Simulation summary

We ran r2SCAN on a Zn atom (bonded to 3 O and 1 H; to 4 O without the defect; 1.77 Å from the defect) at an O vacancy holding one H (charge -1; as H on metal; the missing O was bonded to 1 Ga and 3 Zn; nearest metals Ga at 1.7 Å, Zn at 1.8 Å, Zn at 2.1 Å, Ga at 3.7 Å and In at 3.7 Å) in amorphous InGaZnO4 with a low mass density of 4.75 g cm⁻³ (remark: such values missed their lab check; a learned potential made the glass; it may ionize in a larger cell; metals trap two of the electrons, and in HSE06 such forms are almost never as stable as charge +1) and found that its ⁶⁷Zn quadrupole coupling C_Q (eQV_zz/h) is -20.1 MHz and its ηQ is 0.87.